1. CaYSeS (R3m), +2.4% shear strain between [0001] and [1-100]: r2SCAN meta-GGA density of states N(E) averaged over approximately E_F ± 0.2 eV 0.350 states/eV per atom, ⟨v_F⟩ 6.250 10⁵ m/s, strain energy per atom 2.613 meV/atom, shear stress 1.509 GPa
2. TaMo5 (P2/m), +2% uniaxial strain along [100]: r2SCAN+SOC density of states N(E) averaged over approximately E_F ± 0.2 eV 0.474 states/eV per atom
3. NbMo2Ru (Ama2): DFT (PBEsol) density of states N(E) averaged over approximately E_F ± 0.2 eV 0.953 states/eV per atom, G_VRH 109.8 GPa, isotropic Young's modulus in the Voigt–Reuss–Hill (VRH) scheme 289.8 GPa, isotropic Poisson ratio (VRH) 0.320, polycrystalline longitudinal elastic wave velocity v_l 6.329 km s⁻¹, shear sound speed (polycrystalline) 3.259 km s⁻¹
4. HfCuGe (P6_3/mmc): DFT-LDA density of states N(E) averaged over approximately E_F ± 0.2 eV 0.360 states/eV per atom
5. LaZrCu2Sb2 (P-3m1): DFT (PBEsol) (remark: doubtful: the average over energy may be far from the value at the Fermi level itself, and can even change the other way) density of states N(E) averaged over approximately E_F ± 0.2 eV 0.434 states/eV per atom
6. 2H-Ag: DFT (PBEsol) density of states N(E) averaged over approximately E_F ± 0.2 eV 0.289 states/eV per atom, ⟨v_F⟩ 12.89 10⁵ m/s, G_VRH 35.57 GPa, isotropic Young's modulus in the Voigt–Reuss–Hill (VRH) scheme 96.90 GPa, stiffness matrix element C11 165.6 GPa, stiffness matrix element C12 101.7 GPa; vs lab value: Ag (Fm-3m): Young's modulus = 81 GPa; Ag (fcc, Fm-3m): shear modulus = 29 GPa
7. NbRu2 (Immm): DFT-LDA density of states N(E) averaged over approximately E_F ± 0.2 eV 1.328 states/eV per atom, ⟨v_F⟩ 3.508 10⁵ m/s
8. SrCuZn2In (Imm2): DFT-LDA density of states N(E) averaged over approximately E_F ± 0.2 eV 0.537 states/eV per atom